Simulation summary

## Mg3HgTe4 (space group P-43m)
DFT-LDA results
average volume per atom: 32.5 A^3/atom

## TaNbCo3Ni (space group R3m)
HSE06 hybrid DFT results
average volume per atom: 12.4 A^3/atom

## Zr2Ga (space group I4/mcm)
optB86b-vdW results
near-Fermi-level density of states (DOS, window half-width ≈ 0.2 eV): 1.024 states/eV per atom

## alpha-MgCl2 (space group R-3m), applied [1-100]–[11-20] shear of +3.6%
SevenNet-l3i5+D3(BJ) (machine-learned potential) results
strain-induced change in total energy: 2.435 meV per atom
shearing stress (τ): 0.986 GPa